* Sr-doped polar orthorhombic HfO$_2$ (Pca2₁) with Sr on 6.25% of cation sites, compensating vacancies on 3.12% of O sites, and the dopants filling adjacent cation planes normal to b in turn, stress-free, Hf30Sr2O62 cell: DFT (PBEsol) (remark: not checked against measurements) lattice constant a 5.254 Å, lattice constant b 5.025 Å, lattice constant c 5.090 Å
* zinc blende AlN with Sr on 16.7% of the cation sites and Sn on 16.7% of the cation sites, stress-free, one quasi-random Al32Sr8Sn8N48 cell: DFT-LDA (remark: not checked against measurements) lattice constant a 4.609 Å